DFT results

According to G0W0@HSE06, copper(II) aluminate [I4_1/amd] has a G0W0/HSE06 lowest spin-allowed direct bandgap of 4.64 eV, a CBM spin splitting ΔE_CBM (G₀W₀/HSE06) of 0.00 eV, an Eg (G0W0/HSE06) of 4.54 eV and a VBM spin splitting (G0W0, HSE06 starting point) of 0.00 eV.